* clean W(110), reaction MoCl5 → MoCl4* + Cl* at a full inhibitor layer of phenylphosphonic acid (bound by PhPO3H2 → PC6H6O3* + ½ H2; 2.0 per nm²), less one molecule per cell,, 1.48 nm² surface unit cell: r2SCAN+rVV10 (remark: not checked against measurements; from a constrained structure, not a true saddle) transition-state energy (relative to the separated reactants) -6.74 eV, activation barrier (from the adsorbed state) 0.04 eV, shift of the transition-state energy by the inhibitor (inhibited less uninhibited surface, each at its best site) 0.01 eV
* a-HfO2 with a surface OH coverage of 6.7 per nm², tetrakis(dimethylamido)hafnium adsorbed on a full inhibitor layer of isopropanol (bound by iPrOH + OH* → C3H7O* + H2O; 5.0 per nm²), 1.19 nm² surface unit cell: optB88-vdW//r2SCAN+rVV10 (remark: not checked against measurements; one patch of a glass that a learned potential made) molecular adsorption energy (negative if bound) -1.00 eV